Computed values

formula & system & theory & remark & minimum Ru-Ir internuclear distance [Å] & shortest Ru-Ru contact [Å] & QTAIM (Bader) atomic charge of the Ru solute [e] & change in grain boundary normal expansion with respect to the clean boundary [Å] \\
\hline
Ru at the Σ3 (112)[1-10] symmetric tilt grain boundary in fcc Ir & substituting for Ir, 5.52 solute atoms per nm² & r2SCAN & the solute's site lies off the boundary plane & 2.64 & 2.72 & 0.33 & -0.03 \\